α-cristobalite SiO2(101) with 4.9 single silanols per nm², O atom (in C4H12NO3Si; bonded to H and O; donating an H bond to O) of the adsorbed product of the step O-SiMe2(NMe2)* + O3 → O-SiMe(NMe2)(CH2-OOOH)* (earlier: SiMe2(NMe2)2 binds at O-H and loses NMe2 as HNMe2), coverage 0.61 per nm² by PBEsol ΔSCF on r²SCAN+rVV10 geometries (remark: not checked against measurements; the product may have lower forms; less sure, as electrons probably drifted into a level that the hole pulls down) → O 1s BE shift (reference: O attached to O in O3 vapor) -2.31 eV
bare Pt(111), O atom (in O3Ru; bonded to Ru) of the adsorbed product of the step RuO4 → RuO3* + O*, coverage 0.94 per nm² by RPBE ΔSCF on r²SCAN+rVV10 geometries (remark: not checked against measurements; the program warned about the relaxation's electronic state; the product may have lower forms) → O 1s XPS chemical shift referenced to O bonded to Ru in the free RuO4 molecule after addition of the adsorbate-free surface's work function -4.23 eV
non-crystalline In–Ga–Zn oxide with [In]:[Ga]:[Zn] = 1:2:1, O atom (neighbours Zn at 1.96 Å (which has 4 O), In at 2.10 Å (5 O), Ga at 2.14 Å (5 O), In at 2.16 Å (6 O)), pristine, quenched model 2 by r²SCAN ΔSCF (remark: not checked against measurements; a learned potential made the glass) → O 1s binding energy relative to the average for oxygen in the defect-free film -0.10 eV
low-density amorphous InGaZnO4 (5.53 g/cm³), O atom (neighbours In at 2.08 Å (which has 4 O), In at 2.18 Å (5 O), In at 2.28 Å (6 O), In at 2.33 Å (5 O); 2.65 Å from the defect) at an O vacancy (charge +2; the missing O was bonded to 3 In and 1 Ga; nearest metals In at 1.7 Å, Ga at 2.5 Å, In at 2.5 Å, In at 2.6 Å and Zn at 3.0 Å) by r²SCAN ΔSCF (remark: not checked against measurements; a learned potential made the glass; includes a lasting rearrangement of the glass; without the cell's charged background, about 0.2 eV higher per unit of positive charge) → O 1s binding energy relative to the average for oxygen in the defect-free film -0.10 eV
amorphous In-Ga oxide (In:Ga = 1:1), O atom (neighbours In at 2.02 Å (which has 4 O), In at 2.06 Å (5 O), In at 2.16 Å (6 O)), defect-free, quenched sample 1 by HSE06 ΔSCF on r²SCAN geometries (remark: not checked against measurements; a learned potential made the glass) → O 1s binding energy relative to the average for oxygen in the defect-free film -0.38 eV
HfO2 film on the Ga-terminated GaAs(001) substrate, O atom (bonded to 2 Ga at 1.90 Å and 1 Hf at 2.08 Å; at the interface) in a stack by PBEsol ΔSCF on HSE06 geometries (remark: atoms' shifts narrowly missed their lab check; one small model of the interface) → core-level shift (CLS) of O 1s from its mean binding energy at interior sites of the amorphous HfO2 0.29 eV, initial-state O 1s core-level shift with respect to the average line position inside the a-HfO2 0.63 eV, final-state term of ΔE_B(O 1s) relative to the mean line inside the a-HfO2 -0.34 eV
amorphous In-Ga-Zn oxide (In:Ga:Zn = 5:1:6), O atom (neighbours In at 2.12 Å (which has 4 O), In at 2.19 Å (5 O), In at 2.26 Å (4 O), In at 2.46 Å (5 O); 2.33 Å from the defect) at an O vacancy (charge 0; the missing O was bonded to 4 In; nearest metals In at 1.5 Å, In at 2.1 Å, In at 2.2 Å, In at 2.6 Å and Zn at 3.7 Å) by LAK ΔSCF on r²SCAN geometries (remark: not checked against measurements; a learned potential made the glass) → O 1s binding energy relative to the average for oxygen in the defect-free film 0.33 eV
Si0.5Ge0.5(100)-(2×1) slab whose dimer atoms each carry one H, O atom (in O2; bonded to O, and to Si of the surface) of reacted O3 (split into O (on Si) and O2 (on Ge and Si)), surface coverage 0.82 nm⁻² by PBEsol ΔSCF on r²SCAN+rVV10 geometries (remark: not checked against measurements; one random arrangement of the alloy; other products may be lower; less sure, as electrons probably drifted into a level that the hole pulls down) → core-level O 1s binding-energy shift (relative to O bonded to 2 O in gaseous O3) -10.17 eV
uncovered (111) face of iridium, O atom (in CO; bonded to C) of the adsorbed product of the step CoCp(CO)2 → Co(C5H5)(CO)* + CO*, surface coverage 0.98 nm⁻² by RPBE ΔSCF on r²SCAN+rVV10 geometries (remark: not checked against measurements; the product may have lower forms) → core-level O 1s binding-energy shift (relative to O bonded to C in gaseous CoCp(CO)2, after adding the adsorbate-free surface's work function) -3.35 eV
amorphous HfO2 with 6.7 OH per nm², O atom (in C2F3O2; bonded to C, and to Hf of the surface; one of 2 alike) of reacted CF3COOH (split into C2F3O2 (on Hf) and H (on O)), coverage 0.84 per nm² by PBEsol ΔSCF on r²SCAN+rVV10 geometries (remark: not checked against measurements; one small patch, and a learned potential made the glass; other products may be lower) → O 1s core-level shift with respect to C-bound O in gaseous CF3COOH -2.65 eV
amorphous HfO2 on amorphous In3GaZn2O8, O atom (bonded to 2 Zn at 1.95 to 2.04 Å and 2 In at 2.11 to 2.18 Å; 3.5 Å into the amorphous In3GaZn2O8 from the interface) in a stack by PBEsol ΔSCF on HSE06 geometries (remark: atoms' shifts narrowly missed their lab check; one small model of the interface) → core-level shift (CLS) of O 1s from its mean binding energy at interior sites of the amorphous In3GaZn2O8 0.10 eV, initial-state O 1s core-level shift with respect to the average line position inside the a-In3GaZn2O8 0.27 eV, final-state term of ΔE_B(O 1s) relative to the mean line inside the a-In3GaZn2O8 -0.17 eV
non-crystalline In–Ga–Zn oxide with [In]:[Ga]:[Zn] = 2:1:1, O atom (neighbours Zn at 1.93 Å (which has 4 O), In at 2.09 Å (6 O), In at 2.13 Å (5 O); 2.47 Å from the defect) at interstitial H (charge -1; as H on metal; nearest metals In at 1.8 Å, In at 2.3 Å, Zn at 2.4 Å, Zn at 3.0 Å and Zn at 3.1 Å) by r²SCAN ΔSCF (remark: not checked against measurements; a learned potential made the glass; usually not the lowest form at this charge; without the cell's charged background, about 0.2 eV higher per unit of positive charge) → O 1s binding energy relative to the average for oxygen in the defect-free film -0.69 eV
HfO2 on Al2O3 (both amorphous), O atom (bonded to 3 Hf at 2.04 to 2.21 Å; 5.0 Å from the defect's centre; 4.3 Å into the amorphous HfO2 from the interface) at an O vacancy (charge +1; spin moment 1 μB; 1.7 Å into the amorphous HfO2 from the interface) in a stack by r²SCAN ΔSCF on HSE06 geometries (remark: atoms' shifts narrowly missed their lab check; one small model of the interface; the mean of any spin-split line; includes a wider rearrangement of the stack; the carrier is trapped on other atoms nearby) → O 1s chemical shift relative to the same atom in the absence of the defect 1.06 eV
non-crystalline In–Ga–Zn oxide with [In]:[Ga]:[Zn] = 4:1:1, O atom (neighbours Ga at 1.82 Å (which has 4 O), Zn at 2.07 Å (5 O), In at 2.10 Å (6 O); 2.65 Å from the defect) at interstitial H (charge -1; as H on metal; nearest metals In at 1.7 Å, In at 2.1 Å, In at 3.1 Å, Ga at 3.2 Å and Ga at 3.4 Å) by HSE06 ΔSCF on r²SCAN geometries (remark: not checked against measurements; a learned potential made the glass; usually not the lowest form at this charge; without the cell's charged background, about 0.2 eV higher per unit of positive charge) → O 1s binding energy relative to the average for oxygen in the defect-free film -0.21 eV
wurtzite ZnO (P63mc), Cu on Zn's site next to Si on Zn's site, charge +1, atom: O with 1 Si at 1.63 Å and 2 Zn at 2.03 to 2.04 Å, 1.6 Å from the defect by PBEsol ΔSCF on r²SCAN geometries (remark: such values missed their lab check) → binding-energy shift of the O 1s photoemission peak from its position in the defect-free material 1.07 eV
non-crystalline In–Ga–Zn oxide with [In]:[Ga]:[Zn] = 4:2:3, O atom (of those within 4 Å) whose 1s level changes most at an O vacancy (charge +2) by r²SCAN ΔSCF (remark: not checked against measurements; a learned potential made the glass; without the cell's charged background, about 0.2 eV higher per unit of positive charge; some sites aren't minima in HSE06; some sites include a lasting rearrangement of the glass) → mean O 1s core-level binding-energy shift over 21 sites (relative to the O mean in the defect-free film) 0.46 eV, E_b(O 1s, lowest of 21 sites) − E_b(O 1s, defect-free film mean) -0.97 eV, XPS binding-energy shift of O 1s from the oxygen average in the defect-free film (highest value among 21 sites) 1.48 eV, O 1s BE shift vs. the defect-free film's O mean (average of the 3 sites with 2 In, 1 Ga, and 1 Zn nearest neighbors) 0.80 eV, mean O 1s binding-energy shift of the 3 sites coordinated by 3 In and 1 Zn, referenced to the mean for O in the defect-free film 0.13 eV
amorphous In-Ga-Zn oxide (In:Ga:Zn = 10:1:1), O atom (neighbours In at 2.14 Å (which has 5 O), In at 2.17 Å (5 O), In at 2.22 Å (5 O), In at 2.31 Å (6 O); 2.76 Å from the defect) at an O vacancy holding one H (charge +1; as H on metal; the missing O was bonded to 2 In and 1 Ga; nearest metals Ga at 2.0 Å, In at 2.4 Å, In at 2.7 Å, In at 3.1 Å and In at 3.3 Å) by r²SCAN ΔSCF (remark: not checked against measurements; a learned potential made the glass; without the cell's charged background, about 0.2 eV higher per unit of positive charge) → O 1s binding energy relative to the average for oxygen in the defect-free film 0.24 eV
amorphous In-Ga-Zn oxide (In:Ga:Zn = 3:1:2), O atom (of a hydroxyl; neighbours In at 2.17 Å (which has 6 O), In at 2.27 Å (5 O); H at 0.966 Å; 0.97 Å from the defect) at an O vacancy holding two H (charge +2; as one H on metal and a hydroxyl; the missing O was bonded to 2 In and 1 Ga; nearest metals Ga at 1.8 Å, In at 2.2 Å, In at 2.4 Å, Ga at 3.4 Å and Zn at 3.5 Å) by r²SCAN ΔSCF (remark: a learned potential made the glass; without the cell's charged background, about 0.2 eV higher per unit of positive charge) → O 1s binding energy relative to the average for oxygen in the defect-free film 1.26 eV
amorphous HfO2 between Ru(0001) electrodes, O atom (bonded to 3 Hf at 2.11 to 2.25 Å and 2 Ru at 2.22 to 2.42 Å; 1.9 Å into the amorphous HfO2 from the electrode's outer plane) in a stack by PBEsol ΔSCF on r²SCAN geometries (remark: atoms' shifts narrowly missed their lab check; one small model of the interface; the stack has a lower, rebuilt form; the shift's zero is unsure by a few tenths of an eV) → O 1s binding energy shift relative to the average in amorphous HfO2 at 3 to 5.5 Å from the metal 0.58 eV, O 1s BE shift excluding final-state screening, referenced to the mean line of the amorphous HfO2 region 3 to 5.5 Å from the metal 1.29 eV, O 1s final-state shift vs. the mean BE in a-HfO2 at 3–5.5 Å from the metal -0.71 eV
model 2 of the SiO2/Si(001) interface, O atom (bonded to 1 H at 0.98 Å and 2 Si at 1.77 to 1.78 Å; bonded to the added H; 4.8 Å into the amorphous SiO2 from the interface) at interstitial H (charge +1; 5.4 Å into the amorphous SiO2 from the interface) in a stack by r²SCAN ΔSCF on HSE06 geometries (remark: atoms' shifts narrowly missed their lab check; one small model of the interface; a final state kept from drawing electrons into an empty level) → O 1s chemical shift relative to the same atom in the absence of the defect 4.03 eV
m-phase HfO2(010) film between TiN(001) contacts with 3.7 added oxygen atoms per square nanometer, O atom (bonded to 1 Al at 1.87 Å, 2 Hf at 2.08 to 2.56 Å and 1 Ti at 2.08 Å; bonded to the added Al; 2.0 Å into the monoclinic HfO2(010) from the electrode's outer plane) at Al on N's site (2.4 Å into the monoclinic HfO2(010) from the electrode's outer plane) in a stack by r²SCAN ΔSCF (remark: atoms' shifts narrowly missed their lab check; one small model of the interface; includes a wider rearrangement of the stack; atoms move off their sites; the shift's zero is unsure by a few tenths of an eV) → O 1s core-level binding-energy shift ΔE_B from the mean peak position 3 to 5.5 Å from the metal in monoclinic HfO2(010) with the defect absent 0.30 eV
bare NiAl(110), O atom (bonded to C and Al, and to Al of the surface) of intact adsorbed AlMe2(OiPr), coverage 1.08 per nm² by PBEsol ΔSCF on r²SCAN+rVV10 geometries (remark: not checked against measurements) → core-level O 1s binding-energy shift (relative to O bonded to C and Al in gaseous AlMe2(OiPr), after adding the adsorbate-free surface's work function) -0.44 eV
amorphous Al2O3 on β-Ga2O3(-201), O atom (bonded to 2 Al at 1.94 to 2.06 Å and 2 Ga at 1.94 to 2.02 Å; 0.7 Å into the amorphous Al2O3 from the interface) in a stack by r²SCAN ΔSCF on HSE06 geometries (remark: atoms' shifts narrowly missed their lab check; one small model of the interface; the glass has partly ordered; includes this model's interface dipole) → O 1s core-level shift (CLS) referenced to the mean binding energy within the β-phase Ga2O3 0.06 eV
Hf0.5Zr0.5O2 on SiO2 (both amorphous), O atom (bonded to 2 Si at 1.63 Å with an angle of 130°; 0.1 Å into the amorphous Hf0.5Zr0.5O2 from the interface) in a stack by PBEsol ΔSCF on HSE06 geometries (remark: atoms' shifts narrowly missed their lab check; one small model of the interface) → core-level shift (CLS) of O 1s from its mean binding energy at interior sites of the amorphous Hf0.5Zr0.5O2 1.50 eV, initial-state O 1s core-level shift with respect to the average line position inside the a-Hf0.5Zr0.5O2 0.13 eV, final-state term of ΔE_B(O 1s) relative to the mean line inside the a-Hf0.5Zr0.5O2 1.37 eV
bixbyite indium oxide, Hg replacing In, charge -1, on the In site with 6 O at 2.13 to 2.23 Å, atom: O with 3 In at 2.09 to 2.17 Å and 1 Hg at 2.41 Å, 2.4 Å from the defect by HSE06 ΔSCF on r²SCAN geometries (remark: such values missed their lab check) → binding-energy shift of the O 1s photoemission peak from its position in the defect-free material -0.71 eV
distorted, bare (100) slab of cubic TaN, O atom (in OH; bonded to H, and to Ta of the surface) of reacted H2O (split into OH (on Ta) and H (on N)), surface coverage 0.65 nm⁻² by PBEsol ΔSCF on r²SCAN+rVV10 geometries (remark: not checked against measurements; the thin slab distorts; the surface is metastable, as it has a lower form; the slab is probably too thin, so it may be 0.4 eV off; other products may be lower) → ΔBE(O 1s) vs. O bonded to 2 H in gas-phase H2O, after adding the work function Φ of the adsorbate-free surface -4.91 eV
non-crystalline In–Ga–Zn oxide with [In]:[Ga]:[Zn] = 3:2:1, O atom (of a hydroxyl; neighbours Ga at 1.90 Å (which has 4 O), In at 2.21 Å (6 O); H at 0.976 Å; 0.98 Å from the defect) at interstitial H (charge +1; as a hydroxyl; nearest metals Ga at 2.4 Å, Ga at 2.7 Å, In at 2.8 Å, Ga at 3.1 Å and Ga at 3.4 Å) by LAK ΔSCF on r²SCAN geometries (remark: a learned potential made the glass; without the cell's charged background, about 0.2 eV higher per unit of positive charge) → O 1s binding energy relative to the average for oxygen in the defect-free film 1.84 eV
non-crystalline In–Ga–Zn oxide with [In]:[Ga]:[Zn] = 1:3:6, O atom (neighbours Ga at 1.84 Å (which has 4 O), Zn at 2.00 Å (4 O), Zn at 2.03 Å (4 O), Zn at 2.04 Å (5 O)), pristine, quenched model 1 by LAK ΔSCF on r²SCAN geometries (remark: not checked against measurements; a learned potential made the glass) → O 1s binding energy relative to the average for oxygen in the defect-free film 0.08 eV
Ru(0001)-(1×1)-H with H in all fcc hollows, O atom (bonded to Ru, and to Ru of the surface; one of 2 alike) of intact adsorbed RuO4, surface coverage 0.99 nm⁻² by PBEsol ΔSCF on r²SCAN+rVV10 geometries (remark: not checked against measurements; at best metastable, as a reacted form is lower) → O 1s XPS chemical shift referenced to O bonded to Ru in the free RuO4 molecule after addition of the adsorbate-free surface's work function -4.62 eV
SiO2 over Si3N4, O atom (bonded to 3 Si at 1.69 to 1.75 Å; 4.0 Å from the defect's centre; 0.4 Å into the amorphous SiO2 from the interface) at an O vacancy (charge +2; 2.7 Å into the amorphous SiO2 from the interface) in a stack by r²SCAN ΔSCF on HSE06 geometries (remark: atoms' shifts narrowly missed their lab check; one small model of the interface) → O 1s chemical shift relative to the same atom in the absence of the defect 3.27 eV
m-phase HfO2(001) on an amorphous SiO2 layer, O atom (bonded to 2 Hf at 1.93 to 1.96 Å with an angle of 121°; 5.2 Å from the defect's centre; 0.3 Å into the monoclinic HfO2 from the interface) at interstitial H (charge -1; 1.3 Å into the amorphous SiO2 from the interface) in a stack by PBEsol ΔSCF on HSE06 geometries (remark: atoms' shifts narrowly missed their lab check; one small model of the interface) → O 1s chemical shift relative to the same atom in the absence of the defect -0.17 eV, initial-state contribution to the O 1s core-level shift relative to the same atom without the defect -0.18 eV, final-state relaxation contribution to the O 1s BE shift vs. the same atom with no defect 0.01 eV
Al2O3 on SiO2 (both amorphous), O atom (bonded to 1 H at 0.97 Å and 2 Al at 1.86 Å; bonded to the added H; 3.1 Å into the amorphous Al2O3 from the interface) at interstitial H (charge +1; 4.0 Å into the amorphous Al2O3 from the interface) in a stack by PBEsol ΔSCF on HSE06 geometries (remark: atoms' shifts narrowly missed their lab check; one small model of the interface) → O 1s chemical shift relative to the same atom in the absence of the defect 3.52 eV, initial-state contribution to the O 1s core-level shift relative to the same atom without the defect 2.96 eV, final-state relaxation contribution to the O 1s BE shift vs. the same atom with no defect 0.56 eV